Al2O3, (0001) film, about 11 Å thick, with Sc for the outermost Al by GGA-PBEsol => ionization potential 3.03 eV